Computed values

| crystal | symmetry | experiment | functional | remark | formation energy from the elements [eV/atom] |
|---|---|---|---|---|---|
| Rh3PtB4 | C222 | - | RPA@r2SCAN | - | 0.12 |
| V2Pt2S6TeSe | Cm | - | DFT-LDA | doubtful: it includes the strain energy of another functional's geometry | -0.62 |
| ZnCoRuHf | F-43m, cubic | - | r2SCAN meta-GGA | - | -0.27 |
| Ga3AsP2 | Cmc21, orthorhombic | - | DFT (PBEsol) | - | -0.37 |
| Cd2Mg3SSe4 | R3m | - | DFT (PBEsol) | - | -0.97 |
| Mn5As | Cmmm, orthorhombic | - | MACE-MPA-0 (machine-learned potential) | - | -0.11 |
| Ga2AgAsTe2 | I-4m2, tetragonal | - | r2SCAN+SOC | - | -0.34 |
| Ge2SnS2Se | P3m1 | - | DFT-LDA | - | -0.37 |
| TiHf2Mg | P4/mmm, tetragonal | - | PET-MAD-S 1.6 (machine-learned potential) | - | 0.09 |
| PtZr6Sb2 | P-62m, hexagonal | - | OFR2 | - | -0.78 |
| GaAl4As4Bi | I-4m2 | - | DFT-LDA | - | -0.31 |
| CsZnCuSe2 | Cmme | - | DFT (PBEsol) | - | -0.69 |
| CaCu2GeS2Te2 | Fmm2, orthorhombic | - | r2SCAN meta-GGA | - | -0.68 |
| chalcopyrite CdSnAs2 | I-42d | formation enthalpy -60.7 kJ/mol | r2SCAN meta-GGA | doubtful: two programs disagree under PBEsol | -0.20 |
| GaAlBi2O6 | Cm, monoclinic | - | HSE06 hybrid DFT | - | -1.80 |
| LiNi2IO6 | R3 | - | HSE06 hybrid DFT | - | -1.08 |
| ZnNiLa2Si2 | Pmm2, orthorhombic | - | OFR2 | doubtful: it includes the strain energy of another functional's geometry | -0.72 |
| Sn3Zn3Sb4P2 | Cm, monoclinic | - | r2SCAN meta-GGA | - | -0.10 |
| Na4GaICl4 | C2/m | - | PET-MAD-S 1.6 (machine-learned potential) | - | -1.69 |
| Sn2Cd2AsSb3 | C2, monoclinic | - | PBEsol+D3(BJ) | doubtful: it includes the strain energy of another functional's geometry | 0.07 |
| GaAl5N5P | R3 | - | r2SCAN+D3(BJ) | doubtful: it includes the strain energy of another functional's geometry | -1.17 |
| Mg2Cd2SeTe3 | R3m, rhombohedral | - | PET-OMat-S (machine-learned potential) | - | -0.73 |
| Y2CdCu3 | P4mm | - | PET-OMat-S (machine-learned potential) | - | -0.18 |
| Cd5Se3Te2 | Immm, orthorhombic | - | r2SCAN meta-GGA | - | -0.54 |
| WRuCu2 | I-4m2 | - | revTPSS | doubtful: it includes the strain energy of another functional's geometry | 0.19 |
| HgMg2N2 | C2/m, monoclinic | - | SevenNet-l3i5 (machine-learned potential) | - | -0.19 |
| Ag3CuIn2 | Pm | - | HSE06 hybrid DFT | - | -0.05 |
| NiLaO3 | R-3c, rhombohedral | - | r2SCAN+rVV10 | - | -2.56 |
| Al2In2P3As | Amm2, orthorhombic | - | DFT (PBEsol) | - | -0.36 |
| GaInCu2Se2S2 | Fmm2, orthorhombic | - | PET-OMat-S (machine-learned potential) | - | -0.49 |
| SnIrCoSc3 | I4/mmm, tetragonal | - | DFT-LDA | doubtful: it includes the strain energy of another functional's geometry | -0.72 |
| V2RbCsAs4 | F-43m, cubic | - | HSE06 hybrid DFT | - | -0.30 |